Calculated properties

| crystal | symmetry | system | method | remark | average outward relaxation of the first-neighbor shell around the defect [Å] | maximum atomic displacement in the host lattice [Å] |
|---|---|---|---|---|---|---|
| SrCo2GeN | Cmcm, orthorhombic | neutral Co-on-Ge antisite defect, periodic cell with 30 atoms | DFT (r2SCAN) | doubtful | -0.043 | 0.076 |
| TiMo7 | P4/mmm, tetragonal | neutral vacancy on the Mo sublattice (site 4 of 4), periodic cell with 32 atoms | DFT (r2SCAN) | - | -0.034 | 0.089 |
| In2Al2AsSb3 | Pm, monoclinic | neutral vacancy on the In sublattice (next to 4 Sb), periodic cell with 32 atoms | DFT (r2SCAN) | - | -0.386 | 0.516 |
| CsRbCdHgSb2 | P3m1 | neutral Rb vacancy, 24-atom cell | DFT (r2SCAN) | - | -0.020 | 0.111 |